Relaxed structures from a DFT study of MoH2Cp2 adsorbed on Si-terminated tetragonal MoSi2(112) precovered with 3.0 (Cp) per nm²

They can include metastable forms and reference structures, such as a clean host or a free molecule. Learned potentials proposed many of the starting structures, and made any amorphous part.

A slab (C35H37Mo33Si80), relaxed in rev-vdW-DF2 with the first 64 atoms held:
185
Lattice="12.8556 0 0 -0.0108 12.8556 0 0 0 32.5" pbc="T T F"
Si 0.033 0.033 6
Si 6.461 0.033 6
Si 3.244 3.247 6
Si 9.672 3.247 6
Si 0.028 6.461 6
Si 6.456 6.461 6
Si 3.239 9.675 6
Si 9.667 9.675 6
Si 4.03 0.817 6.672
Si 10.458 0.817 6.672
Si 0.814 4.031 6.672
Si 7.242 4.031 6.672
Si 4.025 7.245 6.672
Si 10.453 7.245 6.672
Si 0.808 10.459 6.672
Si 7.236 10.459 6.672
Mo 1.63 1.631 7.321
Mo 8.058 1.631 7.321
Mo 4.841 4.845 7.321
Mo 11.269 4.845 7.321
Mo 1.624 8.059 7.321
Mo 8.052 8.059 7.321
Mo 4.836 11.273 7.321
Mo 11.263 11.273 7.321
Si 5.657 2.445 7.968
Si 12.085 2.445 7.968
Si 2.44 5.659 7.968
Si 8.868 5.659 7.968
Si 5.652 8.873 7.968
Si 12.079 8.873 7.968
Si 2.435 12.087 7.968
Si 8.863 12.087 7.968
Si 0.015 0.015 8.641
Si 6.443 0.015 8.641
Si 3.226 3.229 8.641
Si 9.654 3.229 8.641
Si 0.01 6.443 8.641
Si 6.438 6.443 8.641
Si 3.221 9.657 8.641
Si 9.649 9.657 8.641
Mo 4.042 0.829 9.289
Mo 10.47 0.829 9.289
Mo 0.826 4.043 9.289
Mo 7.253 4.043 9.289
Mo 4.037 7.257 9.289
Mo 10.465 7.257 9.289
Mo 0.82 10.471 9.289
Mo 7.248 10.471 9.289
Si 1.642 1.643 9.937
Si 8.069 1.643 9.937
Si 4.853 4.857 9.937
Si 11.281 4.857 9.937
Si 1.636 8.071 9.937
Si 8.064 8.071 9.937
Si 4.847 11.285 9.937
Si 11.275 11.285 9.937
Si 5.639 2.427 10.609
Si 12.066 2.427 10.609
Si 2.422 5.641 10.609
Si 8.85 5.641 10.609
Si 5.633 8.855 10.609
Si 12.061 8.855 10.609
Si 2.417 12.069 10.609
Si 8.845 12.069 10.609
Mo 0.014 0.011 11.245
Mo 3.233 9.658 11.245
Mo 6.448 0.016 11.256
Mo 3.224 3.229 11.255
Mo 9.653 3.224 11.255
Mo 0.007 6.45 11.265
Mo 6.435 6.451 11.262
Mo 9.655 9.663 11.256
Si 10.451 7.237 11.849
Si 0.802 10.455 11.837
Si 7.236 10.454 11.842
Si 4.026 0.814 11.856
Si 10.441 0.825 11.866
Si 0.813 4.02 11.864
Si 7.237 4.02 11.861
Si 4.027 7.24 11.861
Si 1.645 8.052 12.735
Si 4.829 11.296 12.743
Si 11.254 11.262 12.704
Si 1.636 1.649 12.769
Si 8.051 1.635 12.771
Si 4.847 4.846 12.75
Si 11.265 4.851 12.769
Si 8.066 8.057 12.762
Mo 5.619 2.424 13.128
Mo 12.057 2.416 13.136
Mo 2.418 5.637 13.141
Mo 8.841 5.63 13.116
Mo 2.398 12.048 13.14
Mo 5.621 8.841 13.171
Mo 12.049 8.836 13.172
Mo 8.829 12.052 13.185
Si 0.053 0.017 13.808
Si 9.675 3.246 13.848
Si 3.241 3.289 13.849
Si 3.263 9.657 13.839
Si 6.411 0.082 13.864
Si 6.457 6.442 13.854
Si 0.024 6.472 13.861
Si 9.665 9.669 13.858
Si 0.856 10.337 14.284
Si 7.118 10.489 14.291
Si 10.601 0.624 14.433
Si 3.875 0.902 14.441
Si 0.676 4.088 14.448
Si 10.325 7.262 14.426
Si 7.225 3.986 14.451
Si 3.971 7.215 14.484
H 10.784 0.914 16.198
H 0.42 0.806 16.319
H 8.328 1.001 16.265
H 7.942 7.187 16.292
H 4.469 11.394 16.333
H 2.563 0.405 16.404
C 3.636 0.654 16.372
H 6.961 2.664 16.426
H 1.112 2.766 16.381
C 0.741 3.805 16.39
C 7.154 3.752 16.391
C 10.212 7.1 16.355
C 3.906 7.365 16.439
H 10.355 6.013 16.46
H 1.667 7.802 16.494
H 11.368 3.425 16.603
H 5.005 4.415 16.673
H 3.905 6.308 16.743
C 8.861 7.603 16.698
H 8.399 11.233 16.729
H 10.76 11.502 16.709
C 2.668 8.116 16.787
C 4.512 12.389 16.771
H 0.247 11.045 16.909
H 9.357 3.844 16.954
C 12.234 3.985 16.952
C 6.037 4.515 17.002
H 2.654 4.837 17.031
H 6.047 7.886 17.003
H 12.219 7.841 17.126
C 11.135 7.944 17.137
C 4.996 8.157 17.054
C 8.583 0.549 17.223
C 4.044 1.777 17.24
H 3.563 2.752 17.245
C 8.344 4.182 17.164
C 1.583 4.728 17.175
C 0.151 0.396 17.293
C 3.018 9.227 17.498
C 8.627 12.006 17.459
C 8.99 8.648 17.562
C 0.034 11.866 17.591
C 4.459 9.242 17.676
C 5.364 12.837 17.739
C 10.402 8.854 17.838
Mo 10.769 12.832 17.755
C 12.286 4.936 17.929
H 2.339 9.995 17.872
C 5.083 1.372 18.026
C 6.523 5.284 18.015
H 8.163 9.223 17.979
C 7.958 5.076 18.116
C 0.8 5.401 18.065
H 5.009 10.011 18.217
H 6.145 12.254 18.225
C 8.972 1.241 18.407
C 12.625 1.159 18.437
H 12.648 2.241 18.526
H 8.977 2.317 18.545
H 11.443 5.314 18.506
H 10.805 9.635 18.475
H 5.946 5.962 18.643
H 5.617 1.992 18.747
H 8.611 5.597 18.816
H 1.135 6.176 18.755
C 9.045 11.8 18.808
C 12.413 11.742 18.926
H 9.139 10.845 19.313
C 9.261 0.241 19.393
C 12.256 0.215 19.449
H 12.26 10.812 19.466
H 9.541 0.433 20.424
H 11.951 0.462 20.461

A slab (C35H37Mo33Si80), relaxed in rev-vdW-DF2 with the first 64 atoms held:
185
Lattice="12.8556 0 0 -0.0108 12.8556 0 0 0 32.5" pbc="T T F"
Si 0.033 0.033 6
Si 6.461 0.033 6
Si 3.244 3.247 6
Si 9.672 3.247 6
Si 0.028 6.461 6
Si 6.456 6.461 6
Si 3.239 9.675 6
Si 9.667 9.675 6
Si 4.03 0.817 6.672
Si 10.458 0.817 6.672
Si 0.814 4.031 6.672
Si 7.242 4.031 6.672
Si 4.025 7.245 6.672
Si 10.453 7.245 6.672
Si 0.808 10.459 6.672
Si 7.236 10.459 6.672
Mo 1.63 1.631 7.321
Mo 8.058 1.631 7.321
Mo 4.841 4.845 7.321
Mo 11.269 4.845 7.321
Mo 1.624 8.059 7.321
Mo 8.052 8.059 7.321
Mo 4.836 11.273 7.321
Mo 11.263 11.273 7.321
Si 5.657 2.445 7.968
Si 12.085 2.445 7.968
Si 2.44 5.659 7.968
Si 8.868 5.659 7.968
Si 5.652 8.873 7.968
Si 12.079 8.873 7.968
Si 2.435 12.087 7.968
Si 8.863 12.087 7.968
Si 0.015 0.015 8.641
Si 6.443 0.015 8.641
Si 3.226 3.229 8.641
Si 9.654 3.229 8.641
Si 0.01 6.443 8.641
Si 6.438 6.443 8.641
Si 3.221 9.657 8.641
Si 9.649 9.657 8.641
Mo 4.042 0.829 9.289
Mo 10.47 0.829 9.289
Mo 0.826 4.043 9.289
Mo 7.253 4.043 9.289
Mo 4.037 7.257 9.289
Mo 10.465 7.257 9.289
Mo 0.82 10.471 9.289
Mo 7.248 10.471 9.289
Si 1.642 1.643 9.937
Si 8.069 1.643 9.937
Si 4.853 4.857 9.937
Si 11.281 4.857 9.937
Si 1.636 8.071 9.937
Si 8.064 8.071 9.937
Si 4.847 11.285 9.937
Si 11.275 11.285 9.937
Si 5.639 2.427 10.609
Si 12.066 2.427 10.609
Si 2.422 5.641 10.609
Si 8.85 5.641 10.609
Si 5.633 8.855 10.609
Si 12.061 8.855 10.609
Si 2.417 12.069 10.609
Si 8.845 12.069 10.609
Mo 0.014 0.011 11.245
Mo 3.233 9.658 11.245
Mo 6.447 0.016 11.256
Mo 3.224 3.23 11.255
Mo 9.653 3.224 11.255
Mo 0.006 6.45 11.265
Mo 6.434 6.451 11.261
Mo 9.654 9.663 11.255
Si 10.451 7.237 11.849
Si 0.801 10.456 11.837
Si 7.235 10.455 11.842
Si 4.025 0.814 11.856
Si 10.441 0.825 11.866
Si 0.812 4.021 11.864
Si 7.237 4.022 11.861
Si 4.026 7.241 11.861
Si 1.645 8.052 12.734
Si 4.829 11.297 12.744
Si 11.255 11.263 12.705
Si 8.05 1.635 12.77
Si 1.636 1.65 12.77
Si 4.846 4.846 12.75
Si 11.264 4.852 12.77
Si 8.065 8.058 12.761
Mo 5.619 2.424 13.128
Mo 12.056 2.416 13.135
Mo 2.417 5.637 13.141
Mo 8.839 5.632 13.117
Mo 2.398 12.048 13.14
Mo 5.621 8.842 13.171
Mo 12.048 8.837 13.171
Mo 8.829 12.052 13.184
Si 0.056 0.017 13.809
Si 9.675 3.246 13.848
Si 3.266 9.653 13.84
Si 6.411 0.081 13.864
Si 3.24 3.289 13.85
Si 6.458 6.441 13.854
Si 0.022 6.474 13.862
Si 9.665 9.672 13.857
Si 0.868 10.324 14.283
Si 7.125 10.482 14.291
Si 10.607 0.618 14.431
Si 3.877 0.899 14.441
Si 7.231 3.979 14.45
Si 0.671 4.092 14.448
Si 10.32 7.269 14.428
Si 3.987 7.198 14.483
H 10.785 0.915 16.194
H 0.417 0.824 16.328
H 8.331 1.012 16.251
H 7.929 7.213 16.285
H 4.462 11.395 16.334
H 2.555 0.406 16.397
C 3.629 0.654 16.371
H 6.972 2.668 16.431
H 1.113 2.786 16.391
C 0.718 3.817 16.392
C 7.149 3.759 16.39
C 10.198 7.126 16.355
C 3.913 7.354 16.438
H 10.338 6.039 16.47
H 1.672 7.785 16.489
H 11.351 3.386 16.569
H 4.988 4.39 16.657
H 3.914 6.297 16.742
C 8.845 7.628 16.697
H 8.388 11.247 16.736
H 10.75 11.506 16.719
C 2.672 8.104 16.78
C 4.504 12.39 16.773
C 12.199 3.964 16.933
H 0.242 11.061 16.909
H 9.348 3.89 16.964
C 6.016 4.506 16.992
H 6.051 7.881 17.004
C 4.999 8.15 17.05
H 2.597 4.891 17.069
H 12.202 7.864 17.137
C 11.118 7.967 17.146
C 8.581 0.567 17.213
C 4.034 1.778 17.24
H 3.553 2.754 17.242
C 8.328 4.21 17.169
C 1.526 4.758 17.193
C 0.147 0.411 17.299
C 3.019 9.22 17.485
C 8.617 12.025 17.46
C 8.971 8.664 17.571
C 0.028 11.88 17.593
C 4.461 9.239 17.664
C 5.354 12.838 17.742
Mo 10.763 12.843 17.756
C 12.213 4.914 17.911
C 10.382 8.869 17.854
H 2.339 9.989 17.853
C 5.072 1.374 18.028
C 6.484 5.282 18.01
H 8.142 9.235 17.992
C 7.921 5.097 18.119
C 0.713 5.411 18.071
H 5.01 10.011 18.2
H 6.135 12.257 18.229
C 12.617 1.171 18.444
C 8.971 1.265 18.393
H 8.98 2.342 18.524
H 12.639 2.252 18.535
H 11.352 5.27 18.479
H 10.781 9.643 18.501
H 5.892 5.95 18.634
H 5.605 1.994 18.749
H 8.563 5.626 18.823
H 1.018 6.19 18.769
C 9.031 11.827 18.811
C 12.404 11.753 18.927
H 9.12 10.875 19.324
C 9.252 0.272 19.387
C 12.246 0.224 19.453
H 12.251 10.821 19.464
H 9.53 0.47 20.418
H 11.939 0.468 20.465

A slab (C35H37Mo33Si80), relaxed in rev-vdW-DF2 with the first 64 atoms held:
185
Lattice="12.8556 0 0 -0.0108 12.8556 0 0 0 32.5" pbc="T T F"
Si 0.033 0.033 6
Si 6.461 0.033 6
Si 3.244 3.247 6
Si 9.672 3.247 6
Si 0.028 6.461 6
Si 6.456 6.461 6
Si 3.239 9.675 6
Si 9.667 9.675 6
Si 4.03 0.817 6.672
Si 10.458 0.817 6.672
Si 0.814 4.031 6.672
Si 7.242 4.031 6.672
Si 4.025 7.245 6.672
Si 10.453 7.245 6.672
Si 0.808 10.459 6.672
Si 7.236 10.459 6.672
Mo 1.63 1.631 7.321
Mo 8.058 1.631 7.321
Mo 4.841 4.845 7.321
Mo 11.269 4.845 7.321
Mo 1.624 8.059 7.321
Mo 8.052 8.059 7.321
Mo 4.836 11.273 7.321
Mo 11.263 11.273 7.321
Si 5.657 2.445 7.968
Si 12.085 2.445 7.968
Si 2.44 5.659 7.968
Si 8.868 5.659 7.968
Si 5.652 8.873 7.968
Si 12.079 8.873 7.968
Si 2.435 12.087 7.968
Si 8.863 12.087 7.968
Si 0.015 0.015 8.641
Si 6.443 0.015 8.641
Si 3.226 3.229 8.641
Si 9.654 3.229 8.641
Si 0.01 6.443 8.641
Si 6.438 6.443 8.641
Si 3.221 9.657 8.641
Si 9.649 9.657 8.641
Mo 4.042 0.829 9.289
Mo 10.47 0.829 9.289
Mo 0.826 4.043 9.289
Mo 7.253 4.043 9.289
Mo 4.037 7.257 9.289
Mo 10.465 7.257 9.289
Mo 0.82 10.471 9.289
Mo 7.248 10.471 9.289
Si 1.642 1.643 9.937
Si 8.069 1.643 9.937
Si 4.853 4.857 9.937
Si 11.281 4.857 9.937
Si 1.636 8.071 9.937
Si 8.064 8.071 9.937
Si 4.847 11.285 9.937
Si 11.275 11.285 9.937
Si 5.639 2.427 10.609
Si 12.066 2.427 10.609
Si 2.422 5.641 10.609
Si 8.85 5.641 10.609
Si 5.633 8.855 10.609
Si 12.061 8.855 10.609
Si 2.417 12.069 10.609
Si 8.845 12.069 10.609
Mo 6.448 0.019 11.249
Mo 0.015 6.444 11.247
Mo 0.011 0.02 11.268
Mo 3.231 3.235 11.257
Mo 9.663 3.216 11.266
Mo 6.424 6.436 11.283
Mo 3.212 9.655 11.254
Mo 9.652 9.658 11.269
Si 0.803 4.029 11.846
Si 4.022 0.817 11.861
Si 10.466 0.804 11.863
Si 7.234 4.033 11.875
Si 4.027 7.24 11.873
Si 10.457 7.24 11.871
Si 0.798 10.459 11.868
Si 7.238 10.466 11.869
Si 8.059 1.627 12.698
Si 4.837 4.85 12.696
Si 1.619 8.072 12.727
Si 8.078 8.075 12.65
Si 1.65 1.621 12.76
Si 11.261 4.848 12.763
Si 4.84 11.281 12.768
Si 11.267 11.261 12.774
Mo 5.643 2.409 13.131
Mo 8.829 5.63 13.108
Mo 12.06 8.837 13.136
Mo 5.628 8.85 13.111
Mo 2.415 12.059 13.127
Mo 12.056 2.41 13.191
Mo 2.393 5.638 13.152
Mo 8.828 12.064 13.157
Si 6.477 0.033 13.824
Si 0.012 6.468 13.833
Si 3.258 9.677 13.846
Si 3.315 3.231 13.863
Si 9.634 3.251 13.856
Si 9.684 9.663 13.869
Si 0.037 12.845 13.856
Si 6.661 6.681 13.97
Si 0.881 3.928 14.292
Si 10.341 0.834 14.418
Si 7.162 4.009 14.441
Si 3.943 7.249 14.424
Si 4.083 0.717 14.452
Si 10.46 7.137 14.483
Si 0.877 10.306 14.477
Si 7.21 10.372 14.473
C 6.212 6.301 15.817
H 10.893 4.593 16.117
C 6.485 4.82 16.136
C 4.721 6.582 16.105
H 10.325 0.713 16.197
H 7.869 1.133 16.191
H 1.747 1.534 16.194
H 0.962 7.758 16.214
H 3.42 12.286 16.316
C 3.761 0.487 16.366
C 10.312 6.785 16.438
H 6.874 6.998 16.359
C 0.822 10.027 16.429
C 7.16 10.7 16.427
H 7.263 11.795 16.42
H 12.683 0.141 16.497
C 5.149 4.296 16.535
C 4.195 5.252 16.532
H 9.214 6.706 16.516
H 12.588 10.111 16.602
C 11.064 5.52 16.666
C 1.352 8.658 16.683
C 2.658 1.397 16.772
H 12.507 2.828 16.76
H 4.987 3.251 16.789
H 8.96 3.546 16.76
H 3.144 5.079 16.775
H 4.584 7.381 16.848
H 4.92 10.463 16.783
H 7.242 4.679 16.922
H 9.313 10.197 16.901
C 5.931 10.161 17.049
C 8.265 9.982 17.098
C 8.164 1.479 17.184
C 1.65 10.892 17.306
C 4.78 0.664 17.424
C 12.459 0.671 17.42
C 10.925 7.74 17.388
H 1.546 11.967 17.4
H 5.701 0.094 17.472
C 12.319 2.098 17.545
C 8.766 2.75 17.469
H 10.606 8.77 17.517
C 12.034 5.749 17.602
C 2.365 8.735 17.592
C 3.003 2.021 17.934
H 12.793 5.036 17.928
C 6.288 9.192 17.943
Mo 10.313 1.191 17.955
H 2.93 7.891 17.985
C 7.735 9.076 17.972
C 2.553 10.12 17.977
H 10.026 12.375 18.013
C 11.932 7.119 18.064
C 4.315 1.553 18.347
C 8.056 0.74 18.393
H 2.403 2.759 18.468
H 5.604 8.584 18.537
H 7.658 12.585 18.5
H 8.297 8.379 18.594
C 12.24 0.063 18.685
H 3.301 10.485 18.681
H 12.587 7.579 18.802
C 11.986 2.344 18.918
C 9.024 2.778 18.88
H 12.275 11.854 18.894
H 4.841 1.878 19.246
C 8.596 1.526 19.446
H 11.825 3.322 19.362
H 9.446 3.617 19.426
C 11.925 1.086 19.612
H 8.649 1.236 20.491
H 11.69 0.942 20.664

A slab (C35H37Mo33Si80), relaxed in rev-vdW-DF2 with the first 64 atoms held:
185
Lattice="12.8556 0 0 -0.0108 12.8556 0 0 0 32.5" pbc="T T F"
Si 0.033 0.033 6
Si 6.461 0.033 6
Si 3.244 3.247 6
Si 9.672 3.247 6
Si 0.028 6.461 6
Si 6.456 6.461 6
Si 3.239 9.675 6
Si 9.667 9.675 6
Si 4.03 0.817 6.672
Si 10.458 0.817 6.672
Si 0.814 4.031 6.672
Si 7.242 4.031 6.672
Si 4.025 7.245 6.672
Si 10.453 7.245 6.672
Si 0.808 10.459 6.672
Si 7.236 10.459 6.672
Mo 1.63 1.631 7.321
Mo 8.058 1.631 7.321
Mo 4.841 4.845 7.321
Mo 11.269 4.845 7.321
Mo 1.624 8.059 7.321
Mo 8.052 8.059 7.321
Mo 4.836 11.273 7.321
Mo 11.263 11.273 7.321
Si 5.657 2.445 7.968
Si 12.085 2.445 7.968
Si 2.44 5.659 7.968
Si 8.868 5.659 7.968
Si 5.652 8.873 7.968
Si 12.079 8.873 7.968
Si 2.435 12.087 7.968
Si 8.863 12.087 7.968
Si 0.015 0.015 8.641
Si 6.443 0.015 8.641
Si 3.226 3.229 8.641
Si 9.654 3.229 8.641
Si 0.01 6.443 8.641
Si 6.438 6.443 8.641
Si 3.221 9.657 8.641
Si 9.649 9.657 8.641
Mo 4.042 0.829 9.289
Mo 10.47 0.829 9.289
Mo 0.826 4.043 9.289
Mo 7.253 4.043 9.289
Mo 4.037 7.257 9.289
Mo 10.465 7.257 9.289
Mo 0.82 10.471 9.289
Mo 7.248 10.471 9.289
Si 1.642 1.643 9.937
Si 8.069 1.643 9.937
Si 4.853 4.857 9.937
Si 11.281 4.857 9.937
Si 1.636 8.071 9.937
Si 8.064 8.071 9.937
Si 4.847 11.285 9.937
Si 11.275 11.285 9.937
Si 5.639 2.427 10.609
Si 12.066 2.427 10.609
Si 2.422 5.641 10.609
Si 8.85 5.641 10.609
Si 5.633 8.855 10.609
Si 12.061 8.855 10.609
Si 2.417 12.069 10.609
Si 8.845 12.069 10.609
Mo 6.449 0.018 11.249
Mo 0.016 6.444 11.247
Mo 0.011 0.02 11.268
Mo 3.231 3.235 11.257
Mo 9.664 3.215 11.265
Mo 6.425 6.435 11.282
Mo 3.212 9.655 11.253
Mo 9.652 9.658 11.269
Si 0.803 4.028 11.846
Si 4.022 0.817 11.862
Si 10.466 0.804 11.862
Si 7.235 4.033 11.875
Si 4.028 7.24 11.873
Si 10.459 7.24 11.87
Si 0.799 10.458 11.869
Si 7.237 10.466 11.869
Si 8.08 8.075 12.65
Si 8.061 1.625 12.7
Si 4.838 4.849 12.695
Si 1.621 8.072 12.727
Si 1.651 1.621 12.76
Si 11.263 4.848 12.764
Si 4.841 11.28 12.769
Si 11.268 11.26 12.771
Mo 5.645 2.409 13.13
Mo 8.832 5.63 13.107
Mo 5.629 8.849 13.112
Mo 12.062 8.836 13.137
Mo 2.415 12.059 13.127
Mo 12.056 2.41 13.189
Mo 2.394 5.637 13.152
Mo 8.83 12.063 13.157
Si 6.481 0.03 13.825
Si 0.017 6.467 13.834
Si 3.261 9.676 13.846
Si 3.318 3.228 13.865
Si 9.637 3.248 13.853
Si 9.689 9.66 13.868
Si 0.038 12.843 13.856
Si 6.664 6.678 13.968
Si 0.888 3.92 14.292
Si 10.36 0.819 14.416
Si 7.172 4.002 14.44
Si 3.949 7.242 14.426
Si 4.091 0.709 14.453
Si 10.468 7.129 14.482
Si 0.881 10.302 14.477
Si 7.231 10.353 14.473
C 6.221 6.295 15.815
H 10.872 4.584 16.123
C 6.499 4.815 16.134
C 4.731 6.572 16.105
H 10.35 0.679 16.195
H 7.889 1.07 16.189
H 1.791 1.568 16.247
H 0.988 7.758 16.219
H 3.424 12.283 16.315
C 3.786 0.477 16.369
C 10.324 6.785 16.437
H 6.881 6.995 16.355
C 0.837 10.027 16.429
C 7.186 10.672 16.428
H 7.269 11.768 16.423
H 12.72 0.164 16.489
C 5.165 4.288 16.536
C 4.208 5.24 16.532
H 9.225 6.724 16.522
H 12.603 10.108 16.608
H 8.952 3.5 16.714
C 11.058 5.51 16.668
C 1.375 8.662 16.685
C 2.709 1.405 16.806
H 12.514 2.844 16.763
H 5.007 3.242 16.79
H 3.157 5.064 16.776
H 4.593 7.37 16.849
H 4.951 10.401 16.79
H 7.258 4.678 16.92
H 9.348 10.209 16.901
C 8.304 9.977 17.1
C 5.967 10.115 17.057
C 8.181 1.433 17.177
C 1.665 10.898 17.3
H 5.738 0.034 17.433
C 4.828 0.623 17.409
C 12.488 0.686 17.414
C 8.769 2.715 17.438
C 10.957 7.736 17.379
H 1.556 11.973 17.39
C 12.332 2.109 17.545
H 10.655 8.772 17.502
C 12.036 5.73 17.597
C 2.391 8.747 17.59
Mo 10.333 1.18 17.946
H 12.786 5.008 17.923
C 3.089 2.008 17.969
H 2.963 7.908 17.984
C 7.791 9.068 17.981
C 6.342 9.158 17.955
C 2.574 10.134 17.97
H 10.06 12.362 18.015
C 11.958 7.103 18.053
C 8.082 0.714 18.399
C 4.4 1.51 18.35
H 2.515 2.753 18.522
H 7.693 12.559 18.525
H 8.366 8.384 18.606
H 5.671 8.541 18.554
C 12.269 0.068 18.674
H 3.325 10.504 18.668
C 9.03 2.771 18.847
H 12.622 7.557 18.785
C 11.99 2.345 18.918
H 12.313 11.858 18.877
H 4.951 1.815 19.241
C 8.615 1.526 19.436
H 11.818 3.319 19.367
H 9.444 3.624 19.376
C 11.938 1.083 19.605
H 8.674 1.255 20.486
H 11.703 0.93 20.655

A slab (C35H37Mo33Si80), relaxed in rev-vdW-DF2 with the first 64 atoms held:
185
Lattice="12.8556 0 0 -0.0108 12.8556 0 0 0 32.5" pbc="T T F"
Si 0.033 0.033 6
Si 6.461 0.033 6
Si 3.244 3.247 6
Si 9.672 3.247 6
Si 0.028 6.461 6
Si 6.456 6.461 6
Si 3.239 9.675 6
Si 9.667 9.675 6
Si 4.03 0.817 6.672
Si 10.458 0.817 6.672
Si 0.814 4.031 6.672
Si 7.242 4.031 6.672
Si 4.025 7.245 6.672
Si 10.453 7.245 6.672
Si 0.808 10.459 6.672
Si 7.236 10.459 6.672
Mo 1.63 1.631 7.321
Mo 8.058 1.631 7.321
Mo 4.841 4.845 7.321
Mo 11.269 4.845 7.321
Mo 1.624 8.059 7.321
Mo 8.052 8.059 7.321
Mo 4.836 11.273 7.321
Mo 11.263 11.273 7.321
Si 5.657 2.445 7.968
Si 12.085 2.445 7.968
Si 2.44 5.659 7.968
Si 8.868 5.659 7.968
Si 5.652 8.873 7.968
Si 12.079 8.873 7.968
Si 2.435 12.087 7.968
Si 8.863 12.087 7.968
Si 0.015 0.015 8.641
Si 6.443 0.015 8.641
Si 3.226 3.229 8.641
Si 9.654 3.229 8.641
Si 0.01 6.443 8.641
Si 6.438 6.443 8.641
Si 3.221 9.657 8.641
Si 9.649 9.657 8.641
Mo 4.042 0.829 9.289
Mo 10.47 0.829 9.289
Mo 0.826 4.043 9.289
Mo 7.253 4.043 9.289
Mo 4.037 7.257 9.289
Mo 10.465 7.257 9.289
Mo 0.82 10.471 9.289
Mo 7.248 10.471 9.289
Si 1.642 1.643 9.937
Si 8.069 1.643 9.937
Si 4.853 4.857 9.937
Si 11.281 4.857 9.937
Si 1.636 8.071 9.937
Si 8.064 8.071 9.937
Si 4.847 11.285 9.937
Si 11.275 11.285 9.937
Si 5.639 2.427 10.609
Si 12.066 2.427 10.609
Si 2.422 5.641 10.609
Si 8.85 5.641 10.609
Si 5.633 8.855 10.609
Si 12.061 8.855 10.609
Si 2.417 12.069 10.609
Si 8.845 12.069 10.609
Mo 0.024 0.018 11.241
Mo 9.654 3.23 11.248
Mo 6.452 0.022 11.251
Mo 3.234 3.227 11.251
Mo 0.008 6.442 11.261
Mo 6.439 6.44 11.254
Mo 3.218 9.668 11.264
Mo 9.649 9.66 11.263
Si 4.018 0.821 11.838
Si 10.456 0.809 11.839
Si 7.232 10.457 11.85
Si 0.805 4.029 11.859
Si 7.229 4.036 11.857
Si 4.021 7.234 11.861
Si 10.457 7.235 11.865
Si 0.808 10.456 11.864
Si 8.057 1.628 12.708
Si 11.282 11.271 12.739
Si 1.63 1.65 12.754
Si 4.832 4.858 12.763
Si 11.275 4.853 12.779
Si 1.625 8.058 12.757
Si 8.055 8.056 12.757
Si 4.861 11.266 12.758
Mo 12.048 2.405 13.137
Mo 2.408 5.636 13.125
Mo 5.627 8.844 13.122
Mo 12.061 8.851 13.145
Mo 5.62 2.401 13.178
Mo 8.836 5.629 13.156
Mo 8.833 12.046 13.171
Mo 2.397 12.055 13.173
Si 0.036 0.029 13.835
Si 9.685 3.238 13.839
Si 3.244 3.264 13.838
Si 6.435 6.48 13.85
Si 0.044 6.454 13.864
Si 3.239 9.673 13.857
Si 9.69 9.655 13.855
Si 6.492 12.844 13.865
Si 4.092 0.654 14.283
Si 10.441 0.764 14.296
Si 7.285 3.924 14.338
Si 3.939 7.262 14.45
Si 7.271 10.309 14.43
Si 0.843 3.928 14.454
Si 10.439 7.209 14.456
Si 0.705 10.472 14.494
H 1.065 2.433 16.275
H 4.932 10.851 16.34
C 0.818 3.508 16.363
H 5.536 4.785 16.44
H 10.739 5.929 16.436
C 10.471 7.001 16.392
C 3.892 7.082 16.393
C 7.148 10.342 16.369
H 11.413 3.352 16.541
H 3.79 5.989 16.471
C 0.683 10.743 16.462
H 11.324 11.274 16.509
H 7.096 9.271 16.604
C 5.935 11.146 16.643
H 4.818 2.215 16.684
H 8.216 6.894 16.687
H 1.701 7.579 16.68
C 12.347 11.592 16.701
H 9.091 4.602 16.787
H 0.643 9.716 16.849
C 12.332 3.777 16.938
H 6.085 7.338 16.934
H 12.512 7.809 16.948
H 2.858 11.258 16.868
C 1.82 11.58 16.892
C 9.16 7.34 17.001
C 2.727 7.792 16.972
H 9.289 10.792 16.968
C 8.25 11.111 16.975
H 7.161 2.19 17.149
H 2.824 4.271 17.108
C 5.055 7.642 17.118
C 11.44 7.844 17.124
C 1.743 4.28 17.219
C 12.764 12.815 17.159
H 9.548 1.989 17.253
C 6.311 12.288 17.293
C 1.352 12.805 17.279
H 12.136 0.812 17.392
C 5.383 4.264 17.382
C 4.984 2.897 17.515
C 7.744 12.262 17.501
H 5.667 0.241 17.603
H 1.97 0.79 17.618
C 9.002 4.108 17.749
C 3.17 8.668 17.919
H 8.32 0.195 17.987
C 9.265 2.725 18.002
C 12.468 4.641 17.984
C 9.355 8.282 17.966
C 4.617 8.577 18.006
C 10.773 8.598 18.041
C 1.019 4.958 18.155
Mo 7.056 3.212 18.491
H 2.553 9.337 18.518
H 11.658 5.046 18.591
H 8.583 8.753 18.575
C 5.488 4.806 18.708
H 5.239 9.188 18.661
H 11.215 9.328 18.72
C 4.827 2.604 18.897
H 1.422 5.636 18.907
C 8.655 4.71 19.004
H 5.734 5.835 18.953
H 6.928 1.677 19.176
H 8.437 5.763 19.158
H 4.525 1.648 19.314
C 9.097 2.48 19.392
C 5.152 3.772 19.645
H 9.23 1.523 19.89
C 8.706 3.695 20.019
H 5.112 3.867 20.726
H 8.512 3.831 21.079
